DFT results

compound & space group & case & method & remark & N(E) within ~0.4 eV of EF [states/eV per atom] \\
\hline
GaAl2N2P & #156 & Mg incorporated on the Al sublattice (site 3 of 4), 1 of 16 replaced & r2SCAN & - & 0.051 \\
TiMoS4 (titanium molybdenum sulfide) & #187 & Nb incorporated on the Ti sublattice, 25% Nb doping & MS2 & doubtful: the average over energy may be far from the value at the Fermi level itself, and can even change the other way & 0.312 \\
intermetallic MgZr2Pd9 & #123 & neutral Mg antisite on the Pd site (site 2 of 4), periodic cell with 24 atoms & r²SCAN-L & - & 0.267 \\
W3SiO8 & #71 & - & PBEsol & - & 0.298 \\